Computed values

According to PET-OMat-S (machine-learned potential), Al1 Cr6 Si1 (#123) has an energy of formation of -0.07 eV per atom.
At the DFT (LDA) level, HgSnZn2Te4 (C2/m) (remark: doubtful: it includes the strain energy of another functional's geometry) shows an energy of formation of -0.17 eV per atom.
At the r²SCAN+D3(BJ) level, ordered AlP$_{0.875}$As$_{0.125}$ (#42) (remark: doubtful: it includes the strain energy of another functional's geometry) shows an energy of formation of -0.72 eV per atom.
According to DFT-r2SCAN, Cu3 In2 (#166) has an energy of formation of 0.26 eV per atom.
At the DFT-HSE06 level, Se4 Ta1 V1 (#13) (remark: doubtful) shows an energy of formation of -0.83 eV per atom.
At the PET-OMat-S (machine-learned potential) level, In1 Pd8 (#139) shows an energy of formation of -0.22 eV per atom.
At the DFT-r2SCAN level, TiMoPt4Ag2 (P-4m2) shows an energy of formation of -0.18 eV per atom.
According to SevenNet-l3i5 (machine-learned potential), Ag1 Pt8 (#139) has an energy of formation of 0.02 eV per atom.
According to TPSS, Au2 Mn1 (#139) (remark: doubtful: it includes the strain energy of another functional's geometry) has an energy of formation of -0.12 eV per atom.
According to vdW-DF-cx, Ag2TaPO6 (C2/m) (remark: doubtful: it includes the strain energy of another functional's geometry) has an energy of formation of -1.90 eV per atom.
According to DFT-PBEsol, As4 Bi2 Ca3 Sr3 (#189) has an energy of formation of -0.97 eV per atom.
According to DFT-PBEsol, Co1 In3 Pt2 (#164) has an energy of formation of -0.20 eV per atom.
According to DFT (LDA), Sb2 W1 (#140) (remark: doubtful: it includes the strain energy of another functional's geometry) has an energy of formation of 0.29 eV per atom.
According to mBEEF, Pb1 Se1 Sn1 Te1 (#119) (remark: doubtful: it includes the strain energy of another functional's geometry) has an energy of formation of -0.34 eV per atom.
At the DFT-r2SCAN level, Co2 Ir1 Ni3 Rh2 (#69) (remark: doubtful: it includes the strain energy of another functional's geometry) shows an energy of formation of 0.01 eV per atom.
According to WC, As4 Ba2 In2 Sr1 (#12) (remark: doubtful: it includes the strain energy of another functional's geometry) has an energy of formation of -0.85 eV per atom.
At the rSCAN level, NbIr2 (Fd-3m) (remark: doubtful: it includes the strain energy of another functional's geometry) shows an energy of formation of -0.25 eV per atom.
At the AM05 level, Ba4 Li1 O12 Ta3 (#229) (remark: doubtful: it includes the strain energy of another functional's geometry) shows an energy of formation of -2.89 eV per atom.
According to BEEF-vdW, Nb1 Se4 Ti1 (#12) (remark: doubtful: it includes the strain energy of another functional's geometry) has an energy of formation of -0.67 eV per atom.
At the PET-OMat-S (machine-learned potential) level, Au1 Cd2 (#71) shows an energy of formation of -0.14 eV per atom.
At the r²SCAN+D3(BJ) level, Bi1 Cu1 S2 (#122) (remark: doubtful: it includes the strain energy of another functional's geometry) shows an energy of formation of -0.27 eV per atom. As measured, Bi1 Cu1 S2 (Pnma) has a formation enthalpy of -138.2 kJ/mol, or -0.3581 eV/atom (298 K, EMF).
At the BLYP level, Cu5 Pt3 (#99) (remark: doubtful: it includes the strain energy of another functional's geometry) shows an energy of formation of -0.03 eV per atom.
According to r²SCAN+rVV10, L21 Ni$_2$CuSn has an energy of formation of -0.13 eV per atom.
According to DFT-PBEsol, rock-salt HgO (starting from the halite prototype) has an energy of formation of -0.27 eV per atom. Measurements on HgO (montroydite, Pnma) find a formation enthalpy of -21.71 kcal/mol, or -0.4707 eV/atom (red form).